Calculated properties

At the DFT (r2SCAN) level, CdZn4SeTe4 in Cm (+1.2% shear strain between [0001] and [1-100]) shows a hole mass (harmonic mean over directions) of 0.306 m_e, an energy relative to the unstrained cell of 0.251 meV/atom and a shear stress of 0.232 GPa.